Computed values

L12 Pt3In by r2SCAN => absorption of a small sphere in water (400 to 700 nm) 12 μm²/μm³, absorption of a small sphere in water (700 to 1350 nm) 4.0 μm²/μm³
Rh2B (space group Pnma) by r2SCAN => absorption of a small sphere in water (400 to 700 nm) 13 μm²/μm³, absorption of a small sphere in water (700 to 1350 nm) 3.6 μm²/μm³
YPt10Bi (space group Pmmm) by r2SCAN => absorption of a small sphere in water (400 to 700 nm) 14 μm²/μm³, absorption of a small sphere in water (700 to 1350 nm) 3.7 μm²/μm³
YbCo2Ge2 (space group I4/mmm) by r2SCAN => absorption of a small sphere in water (400 to 700 nm) 17 μm²/μm³, absorption of a small sphere in water (700 to 1350 nm) 7.2 μm²/μm³
V4GeSiN2 (space group P-6m2) by r2SCAN => absorption of a small sphere in water (400 to 700 nm) 18 μm²/μm³, absorption of a small sphere in water (700 to 1350 nm) 3.8 μm²/μm³
Ti2PdC (space group P63/mmc) by r2SCAN => absorption of a small sphere in water (400 to 700 nm) 12 μm²/μm³, absorption of a small sphere in water (700 to 1350 nm) 6.8 μm²/μm³
CaMg3Au (space group P2_1/m) by r2SCAN => absorption of a small sphere in water (400 to 700 nm) 20 μm²/μm³, absorption of a small sphere in water (700 to 1350 nm) 3.3 μm²/μm³
Sr3Ir2Sb3 (space group Cmcm) by r2SCAN+rVV10 => absorption of a small sphere in water (400 to 700 nm) 20 μm²/μm³, absorption of a small sphere in water (700 to 1350 nm) 9.1 μm²/μm³
MgCoSi3 (space group Cmmm) by r2SCAN => absorption of a small sphere in water (400 to 700 nm) 15 μm²/μm³, absorption of a small sphere in water (700 to 1350 nm) 6.2 μm²/μm³
BiRhS2 (space group P3m1) by r2SCAN+rVV10 => absorption of a small sphere in water (400 to 700 nm) 14 μm²/μm³, absorption of a small sphere in water (700 to 1350 nm) 5.0 μm²/μm³
Sc4PdInAl2 (space group R-3m) by r2SCAN => absorption of a small sphere in water (400 to 700 nm) 17 μm²/μm³, absorption of a small sphere in water (700 to 1350 nm) 6.1 μm²/μm³
Sr2CaLaPt (space group P4/mmm) by r2SCAN => absorption of a small sphere in water (400 to 700 nm) 46 μm²/μm³, absorption of a small sphere in water (700 to 1350 nm) 6.5 μm²/μm³
CuAg5 (space group C2/m) by r2SCAN => absorption of a small sphere in water (400 to 700 nm) 44 μm²/μm³, absorption of a small sphere in water (700 to 1350 nm) 0.42 μm²/μm³
Ag3Au4Ga (space group I4/mmm) by r2SCAN => absorption of a small sphere in water (400 to 700 nm) 26 μm²/μm³, absorption of a small sphere in water (700 to 1350 nm) 1.5 μm²/μm³
Y2Ir2Cu (space group Immm) by r2SCAN => absorption of a small sphere in water (400 to 700 nm) 14 μm²/μm³, absorption of a small sphere in water (700 to 1350 nm) 6.6 μm²/μm³
Hf4Ir3Zn (space group I4/mmm) by r2SCAN => absorption of a small sphere in water (400 to 700 nm) 16 μm²/μm³, absorption of a small sphere in water (700 to 1350 nm) 5.2 μm²/μm³
Li2Mg2NiIrSn2 (space group P-4m2) by r2SCAN => absorption of a small sphere in water (400 to 700 nm) 22 μm²/μm³, absorption of a small sphere in water (700 to 1350 nm) 9.8 μm²/μm³
La2Rh2Au (space group P4/mbm) by r2SCAN => absorption of a small sphere in water (400 to 700 nm) 15 μm²/μm³, absorption of a small sphere in water (700 to 1350 nm) 4.4 μm²/μm³
Sr2Pd6BiSb (space group C2/m) by r2SCAN => absorption of a small sphere in water (400 to 700 nm) 20 μm²/μm³, absorption of a small sphere in water (700 to 1350 nm) 7.0 μm²/μm³
Sr2YAu2 (space group P4/mbm) by r2SCAN => absorption of a small sphere in water (400 to 700 nm) 39 μm²/μm³, absorption of a small sphere in water (700 to 1350 nm) 5.1 μm²/μm³
Ca4Pt2In5 (space group P2/m) by r2SCAN => absorption of a small sphere in water (400 to 700 nm) 26 μm²/μm³, absorption of a small sphere in water (700 to 1350 nm) 5.2 μm²/μm³
BaAgInSn2 (space group I4mm) by r2SCAN => absorption of a small sphere in water (400 to 700 nm) 17 μm²/μm³, absorption of a small sphere in water (700 to 1350 nm) 5.2 μm²/μm³
ScHfCu2Sn2 (space group P3m1) by r2SCAN => absorption of a small sphere in water (400 to 700 nm) 12 μm²/μm³, absorption of a small sphere in water (700 to 1350 nm) 3.7 μm²/μm³
Sc6Pd5Pt (space group Immm) by r2SCAN => absorption of a small sphere in water (400 to 700 nm) 32 μm²/μm³, absorption of a small sphere in water (700 to 1350 nm) 6.1 μm²/μm³